First-principles data

Crystal & Space group & Method & Remark & Highest zone-center phonon [cm-1] \\
\hline
ZrSi₂C₃ & Imm2 & DFT (PBEsol) & without LO-TO splitting & 789 \\
Sn₃Be₃Se₄Te₂ & P3m1 & DFT (PBEsol) & doubtful: the smearing may have much effect on the result; without LO-TO splitting & 468 \\
Mg₂YCu₂ & I4/mmm & hybrid DFT (HSE06) & without LO-TO splitting & 327 \\
RbAcS2 & P63/mmc & DFT (r2SCAN) & without LO-TO splitting & 252 \\